Simulation summary

HfZrO₄ (#7), defect pair of a missing hafnium atom and hafnium-site tungsten, polar orthorhombic phase, Hf and Zr in alternate (001) planes, charge -1, spin 1/2, about C1 symmetry, nucleus: Zr with 7 O at 2.03 to 2.30 Å, 4.17 Å from the atom with the most spin by DD-PBE0 on HSE06 geometries (remark: this charge is never the stable one; the isotropic part lacks core polarization) → b(⁹¹Zr) (axial hf coupling, A∥ = a + 2b) -2.98 MHz